Calculated properties

r2SCAN run on AlFeRh₂ (space group Fm3̄m, cubic) finished: average Bader charge of Rh = -1.35 e, average Bader charge of Fe = 0.73 e, average Bader charge of Al = 1.98 e
r2SCAN+rVV10 run on LaBaSb₂S₆ (space group P2₁/c, monoclinic) finished: average Bader charge of Ba = 1.51 e, average Bader charge of La = 1.93 e, average Bader charge of Sb = 1.25 e, average Bader charge of S = -0.99 e
r2SCAN+rVV10 run on TaNi2Te3 (space group P21/m) finished: average Bader charge of Ni = -0.17 e, average Bader charge of Ta = 1.37 e, average Bader charge of Te = -0.35 e
r2SCAN+rVV10 run on C₇H₁₀O₅ (space group P1, triclinic) finished: average Bader charge of C = 0.58 e, average Bader charge of H = 0.18 e, average Bader charge of O = -1.18 e
r2SCAN run on LaNiSn (space group Pnma) finished: average Bader charge of La = 1.32 e, average Bader charge of Ni = -0.70 e, average Bader charge of Sn = -0.62 e
r2SCAN run on AuLaSrSi₃ (space group Fmmm, orthorhombic) finished: average Bader charge of Sr = 1.39 e, average Bader charge of La = 1.48 e, average Bader charge of Au = -1.36 e, average Bader charge of Si = -0.50 e
r2SCAN run on IrLaO₄ (space group P2₁/c, monoclinic) finished: average Bader charge of La = 2.21 e, average Bader charge of Ir = 2.06 e, average Bader charge of O = -1.07 e
r2SCAN run on Sc₆As₃Se₂S (space group C2/m, monoclinic) finished: average Bader charge of Sc = 1.65 e, average Bader charge of As = -1.81 e, average Bader charge of Se = -1.46 e, average Bader charge of S = -1.56 e
r2SCAN run on In₈Ag₄Sr (space group I4/mmm, tetragonal) finished: average Bader charge of Sr = 1.36 e, average Bader charge of Ag = -0.35 e, average Bader charge of In = 0.00 e
r2SCAN run on Pd₁₄FeV (space group P4/mmm, tetragonal) finished: average Bader charge of V = 1.31 e, average Bader charge of Fe = 0.88 e, average Bader charge of Pd = -0.16 e
r2SCAN run on Fe₃MgB₂ (space group P6₄22, hexagonal) finished: average Bader charge of Mg = 1.61 e, average Bader charge of Fe = -0.03 e, average Bader charge of B = -0.76 e
r2SCAN run on Ga₄Zn₃PtCa₂ (space group P4̄m2, tetragonal) finished: average Bader charge of Ca = 1.41 e, average Bader charge of Pt = -1.28 e, average Bader charge of Zn = -0.26 e, average Bader charge of Ga = -0.19 e
r2SCAN run on Al₂Ag₄Sr₃ (space group C2/m, monoclinic) finished: average Bader charge of Sr = 1.36 e, average Bader charge of Ag = -1.25 e, average Bader charge of Al = 0.46 e
r2SCAN run on SnRu₂Ce₂ (space group Cmmm, orthorhombic) finished: average Bader charge of Ce = 1.21 e, average Bader charge of Ru = -0.97 e, average Bader charge of Sn = -0.48 e
r2SCAN+rVV10 run on Na2SiO2(OH)2·5H2O (space group P21) finished: average Bader charge of Na = 0.89 e, average Bader charge of H = 0.63 e, average Bader charge of Si = 3.31 e, average Bader charge of O = -1.40 e
r2SCAN run on Ir₂Sr₃C (space group C2/c, monoclinic) finished: average Bader charge of Sr = 1.29 e, average Bader charge of Ir = -1.45 e, average Bader charge of C = -0.98 e
r2SCAN run on Rh₆LaGeAs₃ (space group P6̄m2, hexagonal) finished: average Bader charge of La = 1.58 e, average Bader charge of Rh = -0.27 e, average Bader charge of Ge = 0.43 e, average Bader charge of As = -0.14 e
r2SCAN run on AlRhSc (space group P6̄2m, hexagonal) finished: average Bader charge of Sc = 1.58 e, average Bader charge of Rh = -2.92 e, average Bader charge of Al = 1.34 e
r2SCAN run on Co₂VNb (space group P4/mmm, tetragonal) finished: average Bader charge of Nb = 0.83 e, average Bader charge of V = 0.90 e, average Bader charge of Co = -0.87 e
r2SCAN run on ScRuIrAl (space group F-43m) finished: average Bader charge of Sc = 1.57 e, average Bader charge of Ru = -1.29 e, average Bader charge of Ir = -2.20 e, average Bader charge of Al = 1.93 e
r2SCAN run on MgYbH₄ (space group Cmc2₁, orthorhombic) finished: average Bader charge of Yb = 1.52 e, average Bader charge of Mg = 1.65 e, average Bader charge of H = -0.79 e
r2SCAN+U run on alpha-manganese orthosilicate finished: average Bader charge of Mn = 1.56 e, average Bader charge of Si = 3.29 e, average Bader charge of O = -1.60 e
r2SCAN+rVV10 run on GaLa₂SrN (space group P4/mmm, tetragonal) finished: average Bader charge of Sr = 1.27 e, average Bader charge of La = 1.33 e, average Bader charge of Ga = -2.05 e, average Bader charge of N = -1.87 e
r2SCAN run on BeNa₂B₂O₅ (space group C2/c, monoclinic) finished: average Bader charge of Na = 0.89 e, average Bader charge of Be = 1.76 e, average Bader charge of B = 2.41 e, average Bader charge of O = -1.67 e
r2SCAN run on SnAu (space group P2₁/m, monoclinic) finished: average Bader charge of Au = -0.72 e, average Bader charge of Sn = 0.72 e
r2SCAN run on Al₆Ga₁₂Ge (space group R3̄, rhombohedral) finished: average Bader charge of Ga = -0.43 e, average Bader charge of Al = 0.91 e, average Bader charge of Ge = -0.32 e
r2SCAN run on silver ditungstate (Ag₂W₂O₇) (space group P1̄, triclinic) finished: average Bader charge of Ag = 0.74 e, average Bader charge of W = 3.05 e, average Bader charge of O = -1.08 e
r2SCAN run on Sn₃GaPd₄Ca₂ (space group P4̄m2, tetragonal) finished: average Bader charge of Ca = 1.45 e, average Bader charge of Pd = -0.91 e, average Bader charge of Ga = 0.20 e, average Bader charge of Sn = 0.18 e
r2SCAN+rVV10 run on MoH5C9O3F3 (space group P1) finished: average Bader charge of Mo = 1.50 e, average Bader charge of H = 0.12 e, average Bader charge of C = 0.39 e, average Bader charge of O = -1.19 e, average Bader charge of F = -0.69 e
r2SCAN run on ZnNb₃Ta₆ (space group P2₁/m, monoclinic) finished: average Bader charge of Ta = 0.05 e, average Bader charge of Nb = 0.13 e, average Bader charge of Zn = -0.70 e
r2SCAN+rVV10 run on Na8SnSb4 (space group Fd-3m) finished: average Bader charge of Na = 0.81 e, average Bader charge of Sn = 0.13 e, average Bader charge of Sb = -1.65 e
r2SCAN+rVV10 run on SmTlGeS₄ (space group P2₁/m, monoclinic) finished: average Bader charge of Tl = 0.71 e, average Bader charge of Sm = 1.97 e, average Bader charge of Ge = 1.39 e, average Bader charge of S = -1.02 e